- gas-phase dissociative electron attachment e⁻ + W(tBu)F5 → WF5 + tBu⁻: r2SCAN-D4//ωB97X-D3(BJ) (remark: not checked against measurements) thermochemical threshold energy at 0 K 2.07 eV
- the gas-phase dissociative electron attachment e⁻ + YMeCl2 → YCl2 + CH3⁻: r2SCAN-D4//ωB97X-D3(BJ) (remark: not checked against measurements) thermochemical threshold energy at 0 K 2.85 eV
- gas-phase dissociative ionization e⁻ + MgMe(NH2) → MgMe⁺ + NH2 + 2 e⁻: ωB97M-V//ωB97X-D3(BJ) (remark: not checked against measurements) thermochemical threshold energy at 0 K 10.20 eV
- gas-phase electron-impact dissociative ionization e + CHF₂CHF₂ → CHF₂⁺ + CHF₂ + 2e, parent molecule: 1,1,2,2-tetrafluoroethane: CCSD(T)//ωB97X-D3(BJ) thermochemical threshold energy at 0 K 12.70 eV
- the gas-phase dissociative electron attachment e⁻ + ZnEt(tBu) → ZnEt + tBu⁻: PBE0-D3(BJ)//ωB97X-D3(BJ) (remark: not checked against measurements) thermochemical threshold energy at 0 K 2.54 eV
- gas-phase dissociative ionization e⁻ + Zr(SiH3)(OMe)3 → Zr(SiH3)(OMe)2 + OCH3⁺ (rearranged) + 2 e⁻: ωB97M-V//ωB97X-D3(BJ) (remark: not checked against measurements) thermochemical threshold energy at 0 K 12.27 eV
- the gas-phase dissociative electron attachment e⁻ + PF4 → PF3 + F⁻: r2SCAN-D4//ωB97X-D3(BJ) (remark: not checked against measurements) thermochemical threshold energy at 0 K -0.57 eV
- electron-induced heterolytic cleavage RhClBr₂ → RhBr₂⁺ + Cl⁻ in the gas phase: r2SCAN-D4//ωB97X-D3(BJ) (remark: not checked against measurements; a ground state's spin is unsure) thermochemical threshold energy at 0 K 8.21 eV